Compound, Space group, Case, Functional, Remark, Surface energy per unit area [J m⁻²], lab value
Hf2PtAu, P21/m, "(010) surface, 8.7 Å film", r2SCAN, -, 1.98, -
La₃Ag₄Sn₂Ge₂(110) surface, "C2/m, #12", film thickness 6.5 Å, HSE06, doubtful: it includes the strain energy of another functional's geometry, 1.06, -
BaLaPd2P2, P-3m1, "(11-20) surface, 8.4 Å film", HSE06, doubtful: it includes the strain energy of another functional's geometry, 1.08, -
Sc₂BiS(112̄0) surface, "R3̄m, #166", film thickness 5.7 Å, PBEsol, -, 1.01, -
Rh₈Sn(001) surface, "I4/mmm, #139", film thickness 3.8 Å, PBEsol, -, 2.42, -
Ca₅S₄Se(010) surface, "C2/m, #12", film thickness 6.0 Å, HSE06, -, 1.01, -
ZnP2, Pna21, "(010) surface, 10.2 Å film", r2SCAN+D3(BJ), -, 1.44, -
MgZn₂O₃(010) surface, "Cc, #9", film thickness 14.5 Å, MACE-MPA-0 (machine-learned potential), -, 1.13, -
Ca₄LaSe₅(110) surface, "I4/mmm, #139", film thickness 8.9 Å, vdW-DF, doubtful: it includes the strain energy of another functional's geometry, 0.49, -
V(001) surface, "Fd3̄m, #227", film thickness 8.0 Å, MEAM (force field), -, 2.56, "V (bcc, Im-3m): mean surface energy 2.5 J/m²"
NaGeP, P63mc, "(10-10) surface, 12.5 Å film", HISS, doubtful: it includes the strain energy of another functional's geometry, 0.95, -
Sc₂W₂C₃(001) surface, "C2/m, #12", film thickness 15.5 Å, r2SCAN, -, 2.29, -
Ir₂Pt(100) surface, "I4/mmm, #139", film thickness 8.2 Å, PBEsol, -, 2.91, -
CaZn₂GaAl(100) surface, "Imm2, #44", film thickness 8.1 Å, vdW-DF-cx, doubtful: it includes the strain energy of another functional's geometry, 1.37, -
ScZrRuCo(110) surface, "F4̄3m, #216", film thickness 4.5 Å, HSE06, doubtful: it includes the strain energy of another functional's geometry, 2.07, -
SrAg₂Te₂(001) surface, "C2/c, #15", film thickness 6.8 Å, HSE06, -, 0.14, -
MgPb₃SnS₅(112̄0) surface, "R3m, #160", film thickness 4.0 Å, PET-MAD-S 1.6 (machine-learned potential), -, 0.18, -
UPO₄Cl(001) surface, "Cmcm, #63", film thickness 3.5 Å, SevenNet-l3i5 (machine-learned potential), -, 0.64, -
Ti₂NbZn(100) surface, "I4/mmm, #139", film thickness 5.9 Å, LDA (VWN), doubtful: it includes the strain energy of another functional's geometry, 2.19, -
SrRh₂Ga₂(010) surface, "Fddd, #70", film thickness 5.2 Å, HSE06, doubtful: it includes the strain energy of another functional's geometry, 1.34, -
Pu₂Rh₂In(100) surface, "P4/mbm, #127", film thickness 3.7 Å, LDA, doubtful: it includes the strain energy of another functional's geometry, 1.61, -
Au₃In₄Sb₂(010) surface, "Immm, #71", film thickness 4.7 Å, mBEEF, doubtful: it includes the strain energy of another functional's geometry, 0.44, -
Zr₄GeC₂S(112̄0) surface, "P6̄m2, #187", film thickness 5.0 Å, HSE06, doubtful: it includes the strain energy of another functional's geometry, 2.21, -
V₄Rh(010) surface, "C2/m, #12", film thickness 4.1 Å, PBEsol, -, 2.81, -